cubic lutetium mononitride (Fm3̄m), (001) surface, d_slab = 9.5 Å by PBE -> specific surface energy 1.18 J/m²
rhombohedral Sn₂CGe (R3m), (112̄0) surface, d_slab = 5.8 Å by PBEsol -> average nearest-neighbor distance 2.188 Å, distance between the top and bottom atomic planes of the slab 5.034 Å, separation of the closest pair of atoms 1.433 Å
hexagonal close-packed lanthanum, (0001) surface, d_slab = 9.1 Å by PBE -> workfunction 3.09 eV; vs observed: La (α, hexagonal, P63/mmc): work function = 3.5 eV
germanium(IV) nitride, thin (0001)-oriented layer, roughly 8 angstroms thick by RPBE -> valence band maximum below the vacuum level 5.65 eV